NaThS2 [R-3m] / r2SCAN+rVV10 / volume 23.5 Å^3/atom
BeZn2HgSe4 [I-42m, No. 121] / r2SCAN+rVV10 / volume 22.3 Å^3/atom
Na6Cu3Ti2GeO12 [Pc] / r2SCAN+U / volume 13.6 Å^3/atom
Nb2Bi2Li2O9 [P-3c1, No. 165] / HSE06 / volume 15.1 Å^3/atom
AsS2 [P-3m1, No. 164] / rev-vdW-DF2 / volume 20.2 Å^3/atom
CoCuAl3 [P4/nmm] / r²SCAN / volume 13.9 Å^3/atom
Ge4Te3S [R3m, No. 160] / r2SCAN+rVV10 / volume 25.4 Å^3/atom
SnCu5Y12 [Immm, No. 71] / r²SCAN / volume 26.0 Å^3/atom
YTb4N3 [P6_3/mmc, No. 194] / r²SCAN / volume 19.5 Å^3/atom
LaAl3(BO3)4 [R32] / HSE06 / volume 9.3 Å^3/atom
RbOsO4 [I41/a] / r²SCAN / volume 18.9 Å^3/atom
Si11As4 [C2/m] / r²SCAN / volume 21.9 Å^3/atom